DFT results

Zn2InSbTe2 (Imm2) by HSE06 hybrid DFT → calculated Eg 1.48 eV
Mg7Ni4V4O17 (P-1) by HSE06 hybrid DFT → calculated minimum vertical gap between the valence and conduction bands 2.89 eV, density 4.71 g cm⁻³, decomposition energy (negative if stable) 59 meV/atom